When a neutral O interstitial defect in TiMoS3Se (space group R3m) (24-atom supercell, elemental reference states) is calculated with r²SCAN+D3(BJ) (remark: doubtful: it includes the strain energy of another functional's geometry), the E_f is -1.8 eV.
When neutral antisite Sb on the Y sublattice in YNi4Sb2 (space group P42/mnm) (28-atom supercell, elemental reference states) is calculated with HSE06 (remark: doubtful: it includes the strain energy of another functional's geometry), the E_f is 4.2 eV.
We ran AM05 on the (010) Rb2TlBr3 surface (space group Immm) (10.1 Å thick) (remark: doubtful: it includes the strain energy of another functional's geometry) and found that its surface energy γ is 0.1 J m-2.
When the (100) LaCo2Ga5 surface (space group Immm) (9.9 Å thick) is calculated with r²SCAN, the WF is 4.3 eV.
When OsRu2Pd4 (space group C2/m) is calculated with r²SCAN+SOC, the electronic DOS in a window of about ±0.4 eV centered on the Fermi energy is 1.088 states/eV per atom.
We ran GGA-PBEsol on Ti2Nb2CN3 (space group P4/mmm) and found that its theoretical band gap is 0.0 eV.
We ran HSE12s on the (110) TaNbNi surface (space group Fmmm) (8.4 Å thick) and found that its electronic DOS in a window of about ±0.2 eV centered on the Fermi energy is 0.666 states/eV per atom.
When Cu incorporated on the Ru sublattice in SrRu2P2 (space group I4/mmm) (1/10 substitution) is calculated with PET-OMat-S (machine-learned potential), the ΔE_sub is 1.3 eV.